crystal & space group & system & functional & result \\
\hline
VMo$_3$ & Fm-3m & at 2.5 GPa & DFT-r2SCAN & density of states within about 0.2 eV of the Fermi level 0.502 states/eV per atom; mean Fermi velocity 6.790 10⁵ m/s \\
Pd$_4$Ag$_3$Al & I4/mmm & - & DFT-HSE06 & density of states within about 0.2 eV of the Fermi level 0.215 states/eV per atom \\
NbMoWSSe$_5$ & Cm & +3.6% biaxial strain in the (001) plane & TM & density of states within about 0.2 eV of the Fermi level 0.325 states/eV per atom \\
CoGaAl$_2$ & Cmcm & -2% biaxial strain in the (010) plane & DFT-r2SCAN & density of states within about 0.2 eV of the Fermi level 0.326 states/eV per atom; energy relative to the unstrained cell 7.005 meV/atom; mean in-plane stress, positive in tension -4.292 GPa \\
HfTi$_5$Sn$_2$O & Cm & - & LAK & density of states within about 0.2 eV of the Fermi level 0.772 states/eV per atom \\
Sc$_3$Pd$_2$Al$_3$Ga & P-6 & - & DFT-HSE06 & density of states within about 0.2 eV of the Fermi level 0.452 states/eV per atom \\
HfNbCSn & P-3m1 & - & DFT (LDA) & density of states within about 0.2 eV of the Fermi level 0.364 states/eV per atom \\
BaCaMn4Sb4 & Pm & on the lattice of BaCaMn4Bi4 & DFT-r2SCAN & density of states within about 0.2 eV of the Fermi level 0.419 states/eV per atom; spin polarisation near the Fermi level 20.90 %; largest spin moment on one atom 4.417 μB \\